DFT-PBE predicts that Ni4Si3Ge (space group Pm) (+3% axial strain in the [100] direction) has a unit cell dimension a of 5.412 Å, a b of 3.276 Å, a unit cell dimension c of 5.725 Å, a density of 6.409 g/cm3, an average nearest-neighbor distance of 2.315 Å and a minimum first-shell distance around Si of 2.293 Å.
PBE+U predicts that Cs6FeCoO5 (space group Cm) has a unit cell dimension a of 7.538 Å, a b of 12.53 Å, a unit cell dimension c of 7.446 Å and an interaxial angle β in the conventional cell of 96.40 °.
PBE+D3(BJ) predicts that Cd2Sb2Te5 (space group P-3m1) has a unit cell dimension a of 4.282 Å, a unit cell dimension c of 16.63 Å, a density of 6.957 g/cm3, an average nearest-neighbor distance of 2.994 Å, a minimum first-shell distance around Cd of 2.990 Å and a longest Cd–X distance (X = first-shell neighbor) of 3.009 Å.
DFT (r2SCAN) gives NbTi3Si2Ge2 (space group Pmmm) (-1% uniaxial strain along [001]) a unit cell dimension a of 3.650 Å, a b of 4.599 Å, a unit cell dimension c of 7.406 Å, a density of 5.848 g/cm3, an average nearest-neighbor distance of 2.593 Å and a minimum first-shell distance around Ti of 2.576 Å.
PBE+U predicts that Mg3B2CrO8 (space group Pc) has a unit cell dimension a of 3.090 Å, a b of 9.450 Å, a unit cell dimension c of 9.352 Å and an interaxial angle β in the conventional cell of 90.50 °.
DFT-PBEsol gives PbCdS2 (space group R-3m) a unit cell dimension a of 4.000 Å, a unit cell dimension c of 19.54 Å, a density of 7.059 g/cm3 and an average nearest-neighbor distance of 2.780 Å.
Experimentally, unstrained SiO2 (α-quartz (low quartz), P3121) has a density of 2.65 g/cm³. Experimentally, unstrained SiO2 (α-quartz, P3121) has a = 4.913, c = 5.405 Å. DFT-PBE gives α-quartz SiO2 (-1% equibiaxial strain in (0001)) a unit cell dimension a of 4.979 Å, a unit cell dimension c of 5.528 Å, a density of 2.522 g/cm3, an average nearest-neighbor distance of 1.625 Å, a minimum first-shell distance around O of 1.625 Å and a longest O–X distance (X = first-shell neighbor) of 1.628 Å.
In experiments on NbP (tetragonal, I41md) at ambient pressure, the density is 6.5 g/cm³ (298 K). In experiments on NbP (β, NbAs type, I41md) at ambient pressure, a = 3.334, c = 11.378 Å. DFT-PBEsol predicts that NbP (space group I41md) (at 7.5 GPa) has a unit cell dimension a of 3.289 Å, a unit cell dimension c of 11.09 Å, a density of 6.855 g/cm3, an average nearest-neighbor distance of 2.489 Å, a minimum first-shell distance around Nb of 2.489 Å and a longest Nb–X distance (X = first-shell neighbor) of 2.496 Å.
DFT-PBE gives Sn2GeTe3 (space group P-3m1) (+2% axial strain in the [0001] direction) a unit cell dimension a of 4.386 Å, a unit cell dimension c of 11.14 Å, a density of 6.200 g/cm3, an average nearest-neighbor distance of 3.114 Å, a minimum first-shell distance around Te of 3.039 Å and a longest Te–X distance (X = first-shell neighbor) of 3.196 Å.
DFT-PBEsol gives TiPtAl2 (space group Pmc2_1) a unit cell dimension a of 4.484 Å, a b of 5.501 Å, a unit cell dimension c of 4.892 Å, a density of 8.171 g/cm3 and an average nearest-neighbor distance of 2.663 Å.
PBE+U predicts that RbMnAlF6 (space group Imma) has a unit cell dimension a of 7.247 Å, a b of 7.450 Å and a unit cell dimension c of 10.28 Å.
Measurements on unstrained NiFe (tetrataenite, P4/mmm) find a density of 8.28 g/cm³. DFT-PBE gives NiFe (space group C2/m) (+3% uniaxial strain along [010]) a unit cell dimension a of 9.300 Å, a b of 2.584 Å, a unit cell dimension c of 4.320 Å, a density of 8.274 g/cm3, an average nearest-neighbor distance of 2.507 Å and a minimum first-shell distance around Fe of 2.502 Å.
When PtSe2 (Cd(OH)2 type, P-3m1) at ambient pressure is measured, a = 3.728, c = 5.081 Å (293 K, X-ray powder diffraction). When PtSe2 (P-3m1) at ambient pressure is measured, the density is 9.53 g/cm³. PBE+D3(BJ) predicts that 1T-PtSe2 (space group P-3m1) (at 1 GPa) has a unit cell dimension a of 3.766 Å, a unit cell dimension c of 4.759 Å, a density of 10.03 g/cm3, an average nearest-neighbor distance of 2.522 Å, a minimum first-shell distance around Pt of 2.522 Å and a longest Pt–X distance (X = first-shell neighbor) of 2.522 Å.
DFT (r2SCAN) gives CsKH6SnO6 (space group R3) (+1% equibiaxial strain in (0001)) a unit cell dimension a of 7.006 Å, a unit cell dimension c of 12.39 Å, a density of 3.715 g/cm3, an average nearest-neighbor distance of 1.298 Å, a minimum first-shell distance around O of 0.978 Å and a longest O–X distance (X = first-shell neighbor) of 0.980 Å.
DFT-PBEsol gives In4Al2P3Sb3 (space group Cm) (+1.5% equibiaxial strain in (001)) a unit cell dimension a of 18.93 Å, a b of 4.373 Å, a unit cell dimension c of 8.462 Å, a density of 4.736 g/cm3, an average nearest-neighbor distance of 2.577 Å and a minimum first-shell distance around In of 2.561 Å.
r²SCAN+D3(BJ) predicts that As4S4TeSe (space group Imm2) (+1.5% axial strain in the [100] direction) has a unit cell dimension a of 6.389 Å, a b of 6.348 Å, a unit cell dimension c of 14.15 Å, a density of 3.671 g/cm3, an average nearest-neighbor distance of 2.334 Å and a minimum first-shell distance around As of 2.262 Å.